When BaLa2O4 in P21/m, No. 11 is calculated with r2SCAN, the ΔE_f is -3.33 eV/atom.
When K4MgTe3 in P21, No. 4 is calculated with r2SCAN+rVV10, the ΔE_f is -1.19 eV/atom.
We ran r2SCAN+rVV10 on Zn2AuRe2SbO14 in P-31c, No. 163 and found that its ΔE_f is -1.38 eV/atom.
We ran HSE06 on Nb2O5 in C2/m, No. 12 and found that its computed bandgap is 3.62 eV. In experiments on Nb2O5 (phase not stated), the band gap is 3.49 eV.
When AgC2O2 in P21/c, No. 14 is calculated with r2SCAN+rVV10, the ΔE_f is -0.40 eV/atom.
When CsLa2PS2 in R-3m, No. 166 is calculated with r2SCAN+rVV10, the average volume per atom is 30.7 Å³ per atom.
We ran r2SCAN on Pb(CO3)2 in I-42d, No. 122 and found that its shear elastic modulus is 6 GPa and its modulus of elasticity is 16 GPa.
When NaPt4CdSi2 in I4/mmm, No. 139 is calculated with r2SCAN, the net magnetization is 0.00 μ_B/atom.